First-principles data

Within DFT (r2SCAN), ZnAlAsS [R3m] is found to have a volumetric mass density of 3.89 g/cm3, an energy relative to competing phases of 3 meV atom⁻¹ and a cohesive energy per atom of 3.52 eV atom⁻¹.

Ga2InSSe3 [Cc] (no spin) was studied in r2SCAN+rVV10, where its volumetric mass density equals 4.81 g/cm3 and its cohesive energy per atom equals 3.51 eV atom⁻¹.